Simulation summary

* V2ZnC (space group P63/mmc): RPA on RPBE's orbitals, for r2SCAN's lowest face surface energy in the random phase approximation 2.09 J/m^2